Crystal  Symmetry  System  Theory  Remark  Result
IrRu3  P3m1, #156  -2.4% isotropic strain within the (0001) plane  r2SCAN meta-GGA  -  density of states within about 0.4 eV of the Fermi level 0.789 states/eV per atom; energy relative to the unstrained cell 39.93 meV/atom; mean in-plane stress, positive in tension -20.51 GPa
Cd3Ni2Zr  P6/mmm, #191  -  HSE06 hybrid DFT  doubtful: it includes the strain energy of another functional's geometry  formation energy 0.11 eV per atom
yttrium selenide fluoride (YSeF)  C2/m, #12  -  DFT (PBEsol)  -  electron effective mass 0.67 electron masses
Pt7W  I4/mmm, #139  -  r2SCAN meta-GGA  -  formation energy -0.15 eV per atom
C6H12S2  P-1, #2  -  RS-DDH+SOC  -  theoretical smallest direct gap 5.068 eV
sodium dichromate(VI) (Na2Cr2O7)  C2/m, #12  -  DFT (PBEsol)  doubtful  hole mass (harmonic mean over directions) 4.393 m_e
SrMnIn3  Pm-3m  -  HSE06 hybrid DFT  -  volume 28.5 Å³ per atom
NiGaSi2O6  R3  R3 order with 50% unlike pairs  r2SCAN meta-GGA  -  density 4.574 g/cm³; mean distance to the nearest neighbour 1.786 Å; lattice constant a 4.760 Å; lattice constant c 31.15 Å
IrNaS2  P-3m1, #164  -  DFT-LDA  without LO-TO splitting  highest zone-center phonon 350 cm⁻¹
PbSnZnTe3  I4mm  -  r2SCAN meta-GGA  -  formation energy -0.28 eV per atom
ZrNb4C4  I4/m, #87  -  N12  -  theoretical band gap 0.00 eV
Al2B2N3As  R3m, #160  -  PET-OMAD-S (machine-learned potential)  -  volume 10.2 Å³ per atom
AgBSe2  I-42d, #122  -  DFT (PBEsol)  without LO-TO splitting  highest zone-center phonon 580 cm⁻¹
PbZn7Se7Te  P3m1, #156  -  DFT (PBEsol)  doubtful: the gap is so narrow that the bands may be inverted  electron effective mass 0.83 electron masses
ordered LaTa0.5Nb0.5O4  C2, #5  -  SevenNet-l3i5 (machine-learned potential)  -  volume 14.2 Å³ per atom
Co7Hf2  C2/m, #12  -  DFT (PBEsol)  -  formation energy -0.26 eV per atom